First-principles data

Task: estimate the r²SCAN+rVV10 result for the reaction Ti-O + HCl → Ti-Cl + H-O of one molecule with one Ti-O bond in amorphous phase of TiO$_{2}$ (at one 2.08 Å bond picked for a low transition state and for a low product, with the attacked Ti bonded to 5 O, and the leaving O to 2 Ti at an angle of 143° to the bond, before the molecule comes) (remark: a learned potential made the glass).
Answer: Bader effective charge of the Ti being attacked 2.32 e and net Bader charge on the departing O -1.04 e